Computed values

According to r²SCAN, MnTcO4 (P21/c, No. 14) has a magnetic moment per atom of 0.00 μB/atom.